crystal	symmetry	system	functional	remark	result
FeRu₃	P6₃/mmc	-	RPBE	-	D(E) averaged from about 0.2 eV below to about 0.2 eV above E_F 0.876 states/eV per atom
Cu	Fm-3m	(001) surface, 3.6 Å film	DFT-PBEsol	-	D(E) averaged from about 0.2 eV below to about 0.2 eV above E_F 0.336 states/eV per atom
GeCo	Pm3̄m	-	DFT (LDA)	-	D(E) averaged from about 0.2 eV below to about 0.2 eV above E_F 0.888 states/eV per atom; average v_F 2.954 10⁵ m/s; spin polarisation near the Fermi level -45.70 %; highest spin moment of any atom 0.625 Bohr magnetons
OsPtO₄(010)	Cmmm	12.9 Å film	RPBE	-	D(E) averaged from about 0.2 eV below to about 0.2 eV above E_F 0.748 states/eV per atom
VSe2	P-3m1	sheet, 4 layers	vdW-DF-cx	not the ground state	D(E) averaged from about 0.2 eV below to about 0.2 eV above E_F 0.639 states/eV per atom; spin polarisation near the Fermi level -3.05 %; highest spin moment of any atom 0.537 Bohr magnetons
CaLi₂(100)	I4/mmm	13.3 Å film	PW91	-	D(E) averaged from about 0.2 eV below to about 0.2 eV above E_F 0.767 states/eV per atom
FeB-type TiSi(010)	Pnma	9.1 Å film	DFT-PBEsol	-	D(E) averaged from about 0.2 eV below to about 0.2 eV above E_F 0.587 states/eV per atom
4H(b)-TaSe₂	-	two-dimensional crystal, 1 layer	optB86b-vdW	-	D(E) averaged from about 0.2 eV below to about 0.2 eV above E_F 0.618 states/eV per atom
L12 MgAg3	Pm-3m	(111) surface, 7.1 Å film	DFT (LDA)	doubtful	D(E) averaged from about 0.2 eV below to about 0.2 eV above E_F 0.410 states/eV per atom
Ag₃In(100)	C2/m	15.1 Å film	DFT-PBE	-	D(E) averaged from about 0.2 eV below to about 0.2 eV above E_F 0.300 states/eV per atom
ordered NiGe₀.₅Si₀.₅(100)	Pmn2₁	8.5 Å film	DFT-PBE	-	D(E) averaged from about 0.2 eV below to about 0.2 eV above E_F 0.482 states/eV per atom
Hf2CN	Pmmn	(010) surface, 9.2 Å film	DFT-PBE	-	D(E) averaged from about 0.2 eV below to about 0.2 eV above E_F 0.122 states/eV per atom
Ru₂FePb	Fm3̄m	-	LDA (VWN)	doubtful	D(E) averaged from about 0.2 eV below to about 0.2 eV above E_F 0.763 states/eV per atom; spin polarisation near the Fermi level 30.96 %
Ta5NbC3N3	Amm2	(010) surface, 9.1 Å film	DFT-r2SCAN	-	D(E) averaged from about 0.2 eV below to about 0.2 eV above E_F 0.392 states/eV per atom
ZrTi₂SnTe₈	P2/m	two-dimensional crystal, 3 layers	DFT (LDA)	-	D(E) averaged from about 0.2 eV below to about 0.2 eV above E_F 0.485 states/eV per atom
ordered W₀.₅Mo₀.₅Ge₀.₅Si₁.₅(010)	Amm2	9.1 Å film	PBE+rVV10L	doubtful	D(E) averaged from about 0.2 eV below to about 0.2 eV above E_F 0.507 states/eV per atom
PtNiZn₂	-	(110)-oriented film, about 9 Å thick ({101} on the underlying tetragonal axes)	DFT-r2SCAN	-	D(E) averaged from about 0.2 eV below to about 0.2 eV above E_F 0.379 states/eV per atom
fluorite-type CoSi₂	-	-	DFT-PBE	-	D(E) averaged from about 0.2 eV below to about 0.2 eV above E_F 0.341 states/eV per atom; average v_F 7.435 10⁵ m/s
ordered Zr₀.₅Ti₀.₅N	P4/mmm	-	DFT-PBE	-	D(E) averaged from about 0.2 eV below to about 0.2 eV above E_F 0.435 states/eV per atom
Pt	Fm-3m	(001) surface, 7.8 Å film	DFT-PBEsol	-	D(E) averaged from about 0.2 eV below to about 0.2 eV above E_F 1.734 states/eV per atom
AgAl	R3̄m	-	DFT-PBE	-	D(E) averaged from about 0.2 eV below to about 0.2 eV above E_F 0.322 states/eV per atom; average v_F 10.03 10⁵ m/s
anti-CdI2-type Ag₂F(101̄0)	-	10.2 Å film	r2SCAN+D3(BJ)	-	D(E) averaged from about 0.2 eV below to about 0.2 eV above E_F 0.088 states/eV per atom
rock-salt YAs	-	-	DFT-PBE	-	D(E) averaged from about 0.2 eV below to about 0.2 eV above E_F 0.111 states/eV per atom
LiAl	-	(110)-oriented film, about 11 Å thick, with Ag for the outermost Li	DFT-PBEsol	doubtful	D(E) averaged from about 0.2 eV below to about 0.2 eV above E_F 0.229 states/eV per atom